Compound & Symmetry & Functional & Result \\
\hline
Mg2Al3CrS8 & R-3m, rhombohedral & DFT-r2SCAN & average QTAIM atomic volume of Mg 6.3 Å³; average QTAIM atomic volume of Al 4.7 Å³; average QTAIM atomic volume of Cr 9.9 Å³; average QTAIM atomic volume of S 28.4 Å³ \\
Hg3SnO2F6 & P-3m1, trigonal & r2SCAN+rVV10 & average QTAIM atomic volume of Hg 21.4 Å³; average QTAIM atomic volume of Sn 9.3 Å³; average QTAIM atomic volume of O 15.0 Å³; average QTAIM atomic volume of F 15.9 Å³ \\